Q: What does DFT-PBEsol give for ZrO2:Sb (Pca2₁, 18.8% cation-site substitution, 4.69% of O sites vacant for charge balance) (0 GPa, Zr26Sb6O61 quasirandom supercell, single configuration, single domain, 1-axis on the long axis, 3-axis on the polarization vector as defined from cubic fluorite) (remark: not checked against measurements)?
A: The piezoelectric constant d33,f of a clamped film (along c) is -3.48 pm/V.

Task: estimate the DFT-PBEsol result for Hf0.5Zr0.5O2:Sr (Pca2₁, 3.12% cation-site substitution, 1.56% of O sites vacant for charge balance) ((001) film, -1% biaxial strain, Zr16Hf15SrO63 SQS cell, single domain, axis 1 = long axis, axis 3 ∥ P (fluorite reference)) (remark: not checked against measurements).
Answer: piezoelectric constant d33,f of a clamped film (along its normal) -3.03 pm/V

Q: What does DFT-r2SCAN give for Hf0.5Zr0.5O2:Gd (Pca2₁, 6.25% cation-site substitution, 1.56% of O sites vacant for charge balance) ((111) film, -2% biaxial strain, Hf15Zr15Gd2O63 SQS cell, single domain, axis 1 = long axis, axis 3 ∥ P (fluorite reference)) (remark: not checked against measurements)?
A: The piezoelectric constant d33,f of a clamped film (along its normal) is -4.13 pm/V.

Q: What does r2SCAN+rVV10 give for wurtzite-type AlN containing O at 6.25% of anion sites and charge-balancing cation vacancies at 2.08% of cation sites ((0001) film at +1% biaxial strain, Al47N45O3 cell, single domain) (remark: this method missed its lab check)?
A: The piezoelectric constant d33,f of a clamped film (along its normal) is 4.95 pm/V.

Q: What does DFT-PBEsol give for Hf0.5Zr0.5O2:Mg (Pca2₁, 3.12% cation-site substitution, 1.56% of O sites vacant for charge balance) ((111) film, 0% biaxial strain, Zr16Hf15MgO63 SQS cell, single domain, axis 1 = long axis, axis 3 ∥ P (fluorite reference)) (remark: not checked against measurements)?
A: The piezoelectric constant d33,f of a clamped film (along its normal) is -1.75 pm/V.

Q: What does r2SCAN+rVV10 give for ZrO2:La (Pca2₁, 6.25% cation-site substitution, 1.56% of O sites vacant for charge balance) ((001) film, +3% biaxial strain, Zr30La2O63 SQS cell, single domain, axis 1 = long axis, axis 3 ∥ P (fluorite reference)) (remark: not checked against measurements)?
A: The piezoelectric constant d33,f of a clamped film (along its normal) is -8.81 pm/V.

Q: What does DFT-r2SCAN give for ferroelectric orthorhombic (Pca2_1) Hf0.5Zr0.5O2 with 3.12% uncompensated oxygen vacancies (per O site) ((001) film, 0% biaxial strain, Hf16Zr16O62 SQS cell, single domain, axis 1 = long axis, axis 3 ∥ P (fluorite reference)) (remark: not checked against measurements)?
A: The piezoelectric constant d33,f of a clamped film (along its normal) is -4.61 pm/V.

Task: estimate the r2SCAN+rVV10 result for wurtzite ZnO containing 8.33 at.% calcium relative to total cations ((0001) film, +3% biaxial strain, one Zn44Ca4O48 SQS, single-domain) (remark: this method missed its lab check).
Answer: piezoelectric constant d33,f of a clamped film (along its normal) 14.36 pm/V

Task: estimate the DFT-PBEsol result for ZrO2:Mg (Pca2₁, 6.25% cation-site substitution, 3.12% of O sites vacant for charge balance) ((111) film, 0% biaxial strain, Zr30Mg2O62 SQS cell, single domain, axis 1 = long axis, axis 3 ∥ P (fluorite reference)) (remark: not checked against measurements).
Answer: piezoelectric constant d33,f of a clamped film (along its normal) 1.69 pm/V

Task: estimate the DFT (LDA) result for wurtzite Al0.67Sc0.33N containing 8.33 at.% gallium relative to total cations ((0001) film, +2% biaxial strain, one Al28Sc16Ga4N48 SQS, single-domain) (remark: the same calculation in r2SCAN+rVV10 missed its lab check).
Answer: piezoelectric constant d33,f of a clamped film (along its normal) 25.16 pm/V

Task: estimate the DFT (LDA) result for polar orthorhombic (Pca21) Hf0.5Zr0.5O2 with Al on 6.25% of the cation sites and W on 3.12% of the cation sites (0 GPa, Zr15Hf14Al2WO64 quasirandom supercell, single configuration, single domain, 1-axis on the long axis, 3-axis on the polarization vector as defined from cubic fluorite) (remark: not checked against measurements).
Answer: piezoelectric constant d33,f of a clamped film (along c) -4.75 pm/V

Q: What does DFT-PBEsol give for wurtzite GaN containing 8.33 at.% lutetium relative to total cations ((0001) film, +1% biaxial strain, one Ga44Lu4N48 SQS, single-domain) (remark: the same calculation in r2SCAN+rVV10 missed its lab check)?
A: The piezoelectric constant d33,f of a clamped film (along its normal) is 3.83 pm/V.

Task: estimate the DFT-HSE06 result for polar orthorhombic (Pca21) HfO2 with La on 12.5% of the cation sites, Ti on 6.25% of the cation sites and compensating vacancies on 3.12% of the O sites (stress-free, one quasi-random Hf26La4Ti2O62 cell, single domain, axis 1 the long one and 3 along the polarization as counted from fluorite) (remark: not checked against measurements; the polar phase is strongly distorted; functionals disagree widely).
Answer: piezoelectric constant d33,f of a clamped film (along c) -3.45 pm/V

Q: What does DFT-PBEsol give for wurtzite GaN with In on 8.33% of the cation sites ((0001) film at +2% biaxial strain, one quasi-random Ga44In4N48 cell, single domain) (remark: the same calculation in r2SCAN+rVV10 missed its lab check)?
A: The piezoelectric constant d33,f of a clamped film (along its normal) is 3.20 pm/V.

Q: What does DFT-r2SCAN give for wurtzite GaN containing 16.7 at.% scandium relative to total cations ((0001) film, 0% biaxial strain, one Ga40Sc8N48 SQS, single-domain) (remark: the same calculation in r2SCAN+rVV10 missed its lab check)?
A: The piezoelectric constant d33,f of a clamped film (along its normal) is 3.67 pm/V.

Task: estimate the r2SCAN+rVV10 result for polar orthorhombic (Pca21) HfO2 with Al on 6.25% of the cation sites and Ta on 6.25% of the cation sites ((001) film at -2% biaxial strain, one quasi-random Hf28Al2Ta2O64 cell, single domain, axis 1 the long one and 3 along the polarization as counted from fluorite) (remark: not checked against measurements).
Answer: piezoelectric constant d33,f of a clamped film (along its normal) -1.98 pm/V

Task: estimate the DFT-PBEsol result for wurtzite GaN containing 41.7 at.% lanthanum relative to total cations (no applied stress, one SQS realization with cell contents Ga28La20N48, uniformly poled (one domain)) (remark: the same calculation in r2SCAN+rVV10 missed its lab check).
Answer: piezoelectric constant d33,f of a clamped film (along c) 8.07 pm/V

Q: What does DFT (LDA) give for wurtzite AlN with Lu on 16.7% of the cation sites ((0001) film at -1% biaxial strain, one quasi-random Al40Lu8N48 cell, single domain) (remark: the same calculation in r2SCAN+rVV10 missed its lab check)?
A: The piezoelectric constant d33,f of a clamped film (along its normal) is 5.75 pm/V.

Q: What does DFT-PBEsol give for ZrO2:Ca (Pca2₁, 3.12% cation-site substitution, 1.56% of O sites vacant for charge balance) ((001) film, +2% biaxial strain, Zr31CaO63 SQS cell, single domain, axis 1 = long axis, axis 3 ∥ P (fluorite reference)) (remark: not checked against measurements)?
A: The piezoelectric constant d33,f of a clamped film (along its normal) is -6.16 pm/V.

Task: estimate the DFT-PBEsol result for Ge-substituted Pca2₁ Hf0.5Zr0.5O2, 6.25% of cation sites ((111) film, 0% biaxial strain, Hf15Zr15Ge2O64 SQS cell, single domain, axis 1 = long axis, axis 3 ∥ P (fluorite reference)) (remark: not checked against measurements).
Answer: piezoelectric constant d33,f of a clamped film (along its normal) -3.64 pm/V

Q: What does DFT (LDA) give for polar orthorhombic (Pca21) Hf0.5Zr0.5O2 with Y on 12.5% of the cation sites and compensating vacancies on 3.12% of the O sites ((111) film at -2% biaxial strain, one quasi-random Hf14Zr14Y4O62 cell, single domain, axis 1 the long one and 3 along the polarization as counted from fluorite) (remark: not checked against measurements)?
A: The piezoelectric constant d33,f of a clamped film (along its normal) is -1.98 pm/V.

Q: What does DFT (LDA) give for wurtzite AlN containing 8.33 at.% lutetium relative to total cations ((0001) film, 0% biaxial strain, one Al44Lu4N48 SQS, single-domain) (remark: the same calculation in r2SCAN+rVV10 missed its lab check)?
A: The piezoelectric constant d33,f of a clamped film (along its normal) is 5.84 pm/V.

Task: estimate the DFT-r2SCAN result for wurtzite Al0.67Sc0.33N with Y on 16.7% of the cation sites ((0001) film at 0% biaxial strain, one quasi-random Al24Sc16Y8N48 cell, single domain) (remark: the same calculation in r2SCAN+rVV10 missed its lab check).
Answer: piezoelectric constant d33,f of a clamped film (along its normal) 16.56 pm/V

Task: estimate the DFT-r2SCAN result for polar orthorhombic (Pca21) HfO2 with Al on 6.25% of the cation sites and compensating vacancies on 1.56% of the O sites ((001) film at -1% biaxial strain, one quasi-random Hf30Al2O63 cell, single domain, axis 1 the long one and 3 along the polarization as counted from fluorite) (remark: not checked against measurements).
Answer: piezoelectric constant d33,f of a clamped film (along its normal) -2.89 pm/V